DFT results

| formula | case | functional | remark | infrared intensity (per cell, field normal to the surface) [km/mol] |
|---|---|---|---|---|
| hydroxylated α-cristobalite SiO₂(101) (single silanols, 4.9 OH/nm²) | band of the bend of OH bonded to Si (mixed with the Si-O stretch of OH bonded to Si; one mode per cell) at the reacting site after the step O-HfBr3* + H2S → O-HfBr2(SH)* + HBr (earlier: HfBr4 binds at O-H and loses Br as HBr), in-plane cell area of 1.6 nm² | r2SCAN+rVV10 | not checked against measurements; the product may have lower forms | 6.7 |